DFT results

PBEsol+D3(BJ) run on Li2MgBr4 (space group Cmmm) finished: mean electron mass = 0.31 m_e
DFT-LDA run on C5FeSe5 (space group C2/c), under biaxial strain of +2% in the (100) plane, other dimensions fixed finished: mean electron mass = 3.31 m_e